{"formula": "Mo2S2SeTe", "case": "sheet", "xc": "GW (G0W0 from r2SCAN)", "theoretical smallest direct gap [eV]": 2.235}
{"formula": "ZnGeO3", "sg": "R-3c, #167", "case": "fixed ZnSnO3 cell", "xc": "HSE", "theoretical smallest direct gap [eV]": 1.635, "hole mass (harmonic mean over directions) [m_e]": 3.509}
{"formula": "C7H6N4Te3", "sg": "P-1, #2", "xc": "LDA", "theoretical smallest direct gap [eV]": 1.080}
{"formula": "Zn4HgSeTe4", "sg": "P1", "case": "+2.4% biaxial strain in the (001) plane", "xc": "MGGAC", "theoretical smallest direct gap [eV]": 1.802}